Simulation summary

## orthorhombic Zr2PtPdAlGa in No. 38
HSE06 hybrid DFT results
calculated band gap: 0.00 eV

## Sc3Rh2, (0001) film, about 11 Å thick, with Zr for the outermost Sc
r2SCAN meta-GGA results
calculated band gap: 0.00 eV